crystal & case & functional & remark & result \\
\hline
product-side complex on the gas-phase ligand-exchange pathway from IrF6 + BCl3 to IrClF5 + BCl2F & quartet & r2SCAN-D4//ωB97X-D3(BJ) & not checked against measurements; strong spin-orbit coupling is left out & enthalpy minus the summed enthalpies of the isolated reactants, all at 298 K -77.2 kJ/mol \\
an O vacancy near the interface of amorphous Al2O3 on SnO(001) & 1.1 Å into the amorphous Al2O3 from interface 1, total charge +1, reaction: H in the O vacancy → the vacancy + H on a nearby anion & HISS + transition-state theory with a kT/h prefactor & one path at one site in one model; not checked against measurements & log10 of the forward rate constant (s⁻¹) from the ZPE-corrected barrier at 125 °C -15.0; log10 of the forward rate constant (s⁻¹) from the ZPE-corrected barrier at 400 °C -3.4; log10(k_rev/s⁻¹) with zero-point energy correction at 125 °C -6.6; log10(k_rev/s⁻¹) with zero-point energy correction at 400 °C 1.6 \\
SiBr + O⁻ channel of DEA to gaseous SiOBr & - & r2SCAN-D4//ωB97X-D3(BJ) & not checked against measurements & thermodynamic threshold (T = 0 K) 4.33 eV \\
wurtzite AlN with 8.33% B on the cation sublattice & (0001) film at -1% biaxial strain, one quasi-random Al44B4N48 cell & DFT (PBEsol) & not checked against measurements & ε_⊥^S (static, E ⊥ c) 8.39; static dielectric constant along c at fixed strain 10.01 \\
dimerized (100) face of Si0.5Ge0.5, each dimer carrying OH on its silicon atom and H on its germanium atom, with the OH groups zigzagging from side to side along the row & Hf atom (in Cl3Hf; bonded to 3 Cl, and to O of the surface) of the adsorbed product of the step O-H* + HfCl4 → O-HfCl3* + HCl, coverage 0.82 per nm² & PBEsol ΔSCF on r2SCAN+rVV10 geometries & its lab check passed, but had no case like this; one random arrangement of the alloy; its calibration, in a metal, may not carry over; the product may have lower forms; less sure, as electrons probably drifted into a level that the hole pulls down; less sure for a transition metal in a compound & Hf 4f7/2 XPS binding energy referred to the vacuum level of the surface before adsorption and calibrated to a single measured peak 21.55 eV \\
reactant complex for the gas-phase reaction of MoOF4 with SiH(OSiH3)3 to form Mo(Si(OSiH3)3)(OH)F4 & singlet; second reactant: a molecular model of a hydride; surface modeled: silica & PW6B95-D3(BJ)//ωB97X-D3(BJ) & not checked against measurements & enthalpy minus the summed enthalpies of the isolated reactants, all at 298 K -59.7 kJ/mol \\
amorphous In-Ga-Zn oxide (In:Ga:Zn = 4:1:1) & O atom (bonded to 2 In, 1 Ga and 1 Zn at 1.98 to 2.21 Å), defect-free, quenched sample 4 & r2SCAN with semicore states & such values missed their lab check; a learned potential made the glass & oxygen-17 quadrupolar coupling C_Q -2.54 MHz \\
isolated system of one neutral strontium atom and one neutral antimony atom & lowest electronic state found, relative to the separate atoms & scalar-relativistic MP2 & not checked against measurements & interatomic potential energy U(r) at r = 2.6 Å 0.002 eV \\
GaN & molybdenum incorporated on the gallium sublattice, charge +1, 2 unpaired electrons, no free-carrier scattering, 1e20 defects/cm³, averaged over directions & r2SCAN + T-matrix and Boltzmann transport & this method missed its lab check on dopants that give free carriers; the defect's scattering is probably a little low; leaves out scattering by the defect's spin or reorientation & phonon thermal conductivity at 300 K with mean free paths limited to 20 nm by boundary scattering 17.6 W/m·K; phonon thermal conductivity at 300 K with mean free paths limited to 100 nm by boundary scattering 41.1 W/m·K; phonon thermal conductivity at 300 K with mean free paths limited to 1000 nm by boundary scattering 82.3 W/m·K \\
amorphous oxide with a metal composition of In:Ga:Zn = 10:1:1 & O atom (bonded to 3 In at 2.03 to 2.18 Å), defect-free, quenched sample 2 & LAK on r2SCAN geometries & such values missed their lab check; a learned potential made the glass & oxygen-17 quadrupolar coupling C_Q 5.34 MHz \\
reconstructed fluorinated β-Ga2O3(010) with terminal and bridging F after adsorption of 1.5 HF/nm² & 1.37 nm² cell & HSE06//r2SCAN+rVV10 & a rebuilt layer, which a real surface needn't reach & valence band edge of the top half of the slab, referenced to the vacuum level -10.16 eV; lowest empty level of the top half of the slab, measured from vacuum -5.55 eV \\
clean (110) facet of rutile-structured SnO2 & ligand transfer O* + Hacac → O-H* + acac*, which hands acac to a top Sn atom (originally bonded to 5 O), 1.29 nm² cell & r2SCAN+rVV10 & sensitive to the slab's thickness & length of the O–Sn bond formed in the reaction, in the product geometry 2.06 angstrom; length of the H–O bond formed in the reaction, in the product geometry 0.97 angstrom \\